Computed values

- a free-standing (101) film of 6 cation layers cut from polar orthorhombic (Pca21) Hf0.5Zr0.5O2, polar axis c, Hf and Zr in alternate planes, with 1 × (OH⁻ added on the positive face and H⁺ added on the negative face) per 37 Å² cell: HSE06 on r²SCAN+rVV10 geometries (remark: not checked against measurements; sensitive to the arrangement of H; the k-mesh can miss a band edge) electron affinity E<sub>vac</sub> − E<sub>C</sub> (bulk E<sub>C</sub>, surface with positive bound polarization charge) 1.36 eV, depth of the bulk conduction band minimum below the vacuum level of the negative polar face 1.27 eV
- alpha-aluminum oxide, V<sub>Al</sub>, net spin 2 μB at charge -1 and 1 μB at charge -2, in a metastable form at charge -1: DFT-r2SCAN (remark: less sure for a partly filled level; from an extrapolated curve; such barriers missed their lab check, and real ones can be far lower) classical hole capture barrier at charge -2 from the configuration coordinate diagram 0.10 eV
- aqueous reaction with reactants HF and SiH<sub>2</sub>(OH)(SiH<sub>2</sub>OH) and products SiH<sub>2</sub>F(OH) and SiH<sub>3</sub>(OH), undissociated molecules at 1 mol/L in pure water, no explicit solvent: r²SCAN-D4/SMD//B3LYP-D4 (remark: checked against only a few measurements; the continuum hydrates HF too weakly) ΔG<sub>rxn</sub> at 25 °C -157.0 kJ mol⁻¹
- the reaction HCHO* → CH2* + O* on Si-terminated C49-TiSi2(021) (axes a < c < b): optB88-vdW//rev-vdW-DF2 (remark: not checked against measurements; the surface itself rearranges) energy change of the surface reaction, each species adsorbed on its own -1.19 eV
- cyclopentadienyl on the Ru(0001) surface, 1.59 nm² cell: RPBE//rev-vdW-DF2 (remark: not checked against measurements; lies above a mixture of thinner and denser layers in rev-vdW-DF2) mean reaction energy per adsorbate for forming the adlayer from CH<sub>4</sub>(g) and H<sub>2</sub>(g), at 3.8 nm⁻² 6.63 eV
- Si–O bond cleavage in Si(OSiH<sub>3</sub>)<sub>2</sub>(OH)-OH (a cluster model of SiO<sub>2</sub>) by HF together with H<sub>3</sub>O⁺ in aqueous solution, 3 further explicit waters, etchant at 1 mol/L, its parts already together, an alternative to the lowest path found, associative path: ωB97M-V/C-PCM//B3LYP-D4 (remark: this method missed its lab check) ΔG‡(25 °C, largest rise from reactants or any earlier minimum) 80.1 kJ mol⁻¹
- gaseous AlCl(SH)⁺, singlet, cation of: chloro(sulfanyl)aluminium: ωB97X-D3(BJ) harmonic vibrational frequency of mode 1 of 6 (ascending order) 126 cm⁻¹, harmonic vibrational frequency of mode 2 of 6 (ascending order) 136 cm⁻¹, harmonic vibrational frequency of mode 3 of 6 (ascending order) 410 cm⁻¹, harmonic vibrational frequency of mode 4 of 6 (ascending order) 692 cm⁻¹, harmonic vibrational frequency of mode 5 of 6 (ascending order) 779 cm⁻¹, harmonic vibrational frequency of mode 6 of 6 (ascending order) 2683 cm⁻¹
- methylated amorphous SiO<sub>2</sub> as a model for SiOCH, with 2.8 Si–CH<sub>3</sub> nm⁻² and 1.4 OH nm⁻², reaction O-H* + TaCl5 → O-TaCl4* + HCl, 1.45 nm² cell: rev-vdW-DF2//r²SCAN+rVV10 (remark: not checked against measurements; one patch of a glass that a learned potential made; the slab may have a lower form) energy change of reaction from isolated reactants to adsorbed products -0.47 eV, reaction energy from the separated reactants to the separated products -0.32 eV, energy cost of desorbing the volatile by-product 0.15 eV
- transition state of fluorine in-diffusion at the Al–Ni-terminated NiAl(110) surface, 1.4 F atoms/nm², between its most stable site up to 2.15 Å deep and that 2.15 to 4.3 Å deep: rev-vdW-DF2 maximum host-atom displacement 0.51 Å, host strain energy E<sub>strain</sub> 1.72 eV
- elementary step *NH → *H + *N on the Ni/Si-terminated (111) surface of NiSi: r²SCAN+rVV10//rev-vdW-DF2 (remark: not checked against measurements) energy change of the surface reaction, each species adsorbed on its own 0.15 eV
- Si–O bond-breaking reaction of HF with the titanium silicate cluster Si(OH)<sub>3</sub>-OTi(OH)<sub>3</sub> in water, 3 further explicit waters, etchant at 1 mol/L, associative path: r²SCAN-D4/SMD//B3LYP-D4 (remark: this method missed its lab check; the change with temperature is unreliable; the metal has fewer neighbors than in many solids, so may react far more easily than its film; the metal may hold too few waters; forms with a further bridge, which can be much lower, were left out) log10(k<sub>Eyring</sub>/s⁻¹) per bond at 80 °C with 1 mol/L etchant 5.2
- GaN (10-10) surface, otherwise clean, reaction CH3* + H* → CH2* + H2(g) (elimination from an adsorbed fragment; the group's H leaves with the other site's H) at two bonded surface atoms (Ga-CH3 and N-H), 1.32 nm² cell: ωB97M-V//r²SCAN+rVV10 (remark: not checked against measurements; other bonds change too) reaction energy including product desorption 2.83 eV, reaction energy ΔE before by-product desorption, products adsorbed 2.76 eV, energy needed to release the adsorbed product into the gas phase 0.07 eV
- SiH<sub>3</sub>Cl adsorbed on the Si-terminated Mo<sub>5</sub>Si<sub>3</sub>(110) surface: optB88-vdW//rev-vdW-DF2 (remark: the same calculation in rev-vdW-DF2 missed its lab check) E<sub>ads</sub> (negative if bound) -1.19 eV, reaction energy to form it from the gases SiH<sub>4</sub>, HCl and H<sub>2</sub> -1.98 eV
- amorphous In-Ga-Zn-O (In:Ga:Zn = 2:2:1), O atom (bonded to 1 In, 1 Ga and 1 Zn at 1.84 to 2.05 Å) (the lower in coupling of 2 such), defect-free, quenched sample 6: HSE06 on r²SCAN geometries (remark: such values missed their lab check; a learned potential made the glass) ¹⁷O C_Q 5.48 MHz
- gaseous SeHCl, name: chlorohydridoselenium: B2GP-PLYP-D3(BJ)//ωB97X-D3(BJ) adiabatic electron affinity 1.70 eV
- non-polar orthorhombic (Pbcn) HfO2 with Sn on 18.8% of the cation sites, stress-free, one quasi-random Hf26Sn6O64 cell: DFT-r2SCAN (remark: not checked against measurements) shortest pseudocubic lattice parameter 4.885 Å, intermediate pseudocubic lattice constant 5.219 Å, longest pseudocubic lattice parameter 5.734 Å
- amorphous In-Ga-Zn-O (In:Ga:Zn = 4:2:3), O atom (bonded to 3 In and 1 Zn at 2.01 to 2.24 Å), defect-free, quenched sample 5: DFT-r2SCAN (remark: such values missed their lab check; a learned potential made the glass) ¹⁷O C_Q 1.98 MHz, EFG asymmetry parameter η 0.40
- interstitial Cu in amorphous Hf<sub>2</sub>Si<sub>2</sub>O<sub>5</sub>N<sub>2</sub>, charge +1, Fermi level at mid-gap, mean over cells' lowest sites: DD-PBE0 on r²SCAN geometries (remark: not checked against measurements; a learned potential made the glass) solution energy referenced to the isolated Cu atom -2.28 eV
- gas-phase reaction MoOF4 + Si(OOH)(OSiH3)3 → Mo(OOSi(OSiH3)3)(OH)F4, second reactant: a molecular model of a hydroperoxide; surface modeled: silica: ωB97X-D3(BJ) net charge on the Mo atom in reactant 1 by Hirshfeld partitioning 1.13 e, r(H-O) for the reacting bond of reactant 2 0.97 Å, MBO(H–O) for the reacting bond in the second reactant 0.96
- silicon dangling bond back-bonded to three silicon atoms near the interface of SiO<sub>2</sub> with Si(001), 0.7 Å into the Si from interface 2, total charge +1, reaction: Si-H + H on an anion → bare Si + H2: HISS (remark: one path at one site in one model; an end point may not be fully relaxed; the reactants have a lower arrangement; the same calculation in HSE06 missed its lab check) relative energy of the initial configuration (zero: isolated neutral dangling bond + gaseous H<sub>2</sub> + hole at the top of the Si valence band) -0.17 eV
- In<sub>2</sub>S<sub>3</sub> monolayer in the α-In<sub>2</sub>Se<sub>3</sub> structural family, at -2% biaxial strain, in a form with sixfold metals and the middle anion moved along a lattice vector, on the polar form's lattice: DFT-r2SCAN (remark: not checked against measurements) energy relative to the polar phase -38.06 meV per 5-atom cell
- Cu (Fm-3m), cleavage through a sheet of Nb on Cu sites in the (111) plane, 4.52 Nb per nm² or 1 per 4 primitive cells of the plane, neutral cell, cut between atomic planes 2.06 Å apart: DFT-r2SCAN (remark: this method missed its lab check) change in relaxed work of separation per Nb atom (bulk-to-surface segregation energy, negative if embrittling) -0.15 eV, relative change in relaxed cleavage energy compared with the pristine crystal -3.4 %
- two-atom system of uncharged Li and I in free space, lowest electronic state found, relative to the separate atoms: scalar-relativistic ωB97M-V (remark: not checked against measurements) potential energy of interaction with the atoms 0.35 Å apart 929.5 eV, potential energy of interaction with the atoms 0.4 Å apart 671.7 eV, potential energy of interaction with the atoms 0.45 Å apart 502.5 eV, potential energy of interaction with the atoms 0.5 Å apart 384.0 eV, potential energy of interaction with the atoms 0.6 Å apart 230.1 eV, potential energy of interaction with the atoms 0.7 Å apart 140.6 eV
- hydroxylated monoclinic ZrO2(-111), with 4.5 bridging OH per nm², reaction Ru(chd)(CO)3 → Ru(chd)(CO)2* + CO (Ru(chd)(CO)3 = tricarbonyl(1,3-cyclohexadiene)ruthenium), 1.33 nm² cell, gas at 10 Pa: transition-state theory on ωB97M-V//r²SCAN+rVV10 (remark: r2SCAN+rVV10 missed its lab check on sticking probabilities) Arrhenius E<sub>a</sub> of the reaction from the adsorbed state at 250 °C 1.46 eV, log10 of the first-order rate constant for reaction of the adsorbed species, in s⁻¹, at 250 °C -1.3, log10 k<sub>r</sub> (reverse reaction, k<sub>r</sub> in s⁻¹) at 250 °C 4.7, decadic logarithm of the reaction probability per incident molecule at 250 °C -11.9
- a-InGaO (In:Ga = 1:1), O atom (bonded to 1 In and 2 Ga; 3.31 Å from the defect) at an O vacancy holding one H (charge +1; as H on metal; the missing O was bonded to 3 In; nearest metals In at 2.0 Å, In at 2.2 Å, In at 2.5 Å, Ga at 3.4 Å and In at 3.4 Å): DFT-r2SCAN (remark: such values missed their lab check; a learned potential made the glass) ¹⁷O C_Q 5.21 MHz, EFG asymmetry parameter η 0.28
- gas-phase addition pathway from Nb((CH<sub>3</sub>)<sub>3</sub>CN)(N(CH<sub>3</sub>)<sub>2</sub>)3 + H<sub>2</sub>O to Nb((CH<sub>3</sub>)<sub>3</sub>CNH)(N(CH<sub>3</sub>)<sub>2</sub>)3(OH): ωB97X-D3(BJ) r(H···O) in the product (cleaved bond) 4.04 Å, Mayer bond index for the cleaved H-O bond in the product 0.00, r_Nb–O (new bond, product geometry) 1.97 Å, Mayer bond order of the product's new niobium–oxygen bond 1.01, r_H–N (new bond, product geometry) 1.02 Å, Mayer bond order of the product's new hydrogen–nitrogen bond 0.92
- gas-phase dissociative ionization e⁻ + InMeI2 → InMeI + I⁺ + 2 e⁻: ωB97M-V//ωB97X-D3(BJ) (remark: not checked against measurements) thermodynamic threshold (T = 0 K) 13.11 eV
- amorphous HfO2 between TaN(001) electrodes, Ta atom (bonded to 1 O at 2.13 Å, 5 N at 2.22 to 2.30 Å and 1 Ta at 2.80 Å; in the electrode's outer plane) in a stack: LAK ΔSCF on r²SCAN geometries (remark: atoms' shifts narrowly missed their lab check; one small model of the interface) Ta 4f chemical shift with respect to TaF<sub>5</sub> vapour (solid's binding energy from the Fermi level, vapour's from the vacuum level) -11.79 eV, relative Ta 4f binding energy (mean line inside the electrode set to zero) -0.13 eV
- single Mo atom adsorbed on monolayer 1T-HfS<sub>2</sub>: transition-state theory on PBEsol with r²SCAN+rVV10's prefactor (remark: the same calculation in r2SCAN+rVV10 missed its lab check on barriers; assumes that the spin changes freely along the path) jump rate per path along the easiest diffusion direction at 25 °C 3.9e-14 s⁻¹, jump rate per path along the easiest diffusion direction at 100 °C 7.2e-09 s⁻¹, jump rate per path along the easiest diffusion direction at 250 °C 0.0073 s⁻¹, jump rate per path along the easiest diffusion direction at 400 °C 16 s⁻¹
- glassy GeO<sub>2</sub>, reaction Ge-O + HF → Ge-F + H-O of one molecule with one Ge-O bond, at one 1.77 Å bond picked for a low product, with the attacked Ge bonded to 4 O, and the leaving O to 2 Ge at an angle of 114° to the bond: r²SCAN on r²SCAN+rVV10 geometries (remark: barely checked against measurements; a learned potential made the glass; probably about 0.2 eV too low, to judge by coupled cluster on molecules) transition-state energy relative to the gas-phase molecule and pristine glass 0.21 eV, activation energy relative to the molecule's lowest-energy state next to the bond 0.49 eV
- non-crystalline InGaZnO<sub>4</sub>, In atom (bonded to 6 O; to 5 O without the defect; 3.95 Å from the defect) at an O vacancy (charge +2; the missing O was bonded to 1 In, 1 Ga and 1 Zn; nearest metals Ga at 2.1 Å, Zn at 2.1 Å, In at 2.5 Å, Ga at 3.0 Å and Zn at 3.4 Å): HSE06 on r²SCAN geometries (remark: such values missed their lab check, which had only other elements; a learned potential made the glass) ¹¹⁵In nuclear quadrupole coupling constant (C_Q) -230 MHz
- an adatom of Sn on free-standing monolayer 2H-MoSe2: DFT-HSE06 (remark: such sites, shapes and spins missed their lab check) M<sub>tot</sub> (spin only, q = +2) 0.0 μB, minimum Sn–Se distance for defect charge +2 2.73 Å, height of the Sn atom above the outermost atomic plane (q = +2) 1.85 Å, Bader charge of the Sn atom in charge state +2 1.09 e, M<sub>tot</sub> (spin only, q = +1) 1 μB, minimum Sn–Se distance for defect charge +1 2.79 Å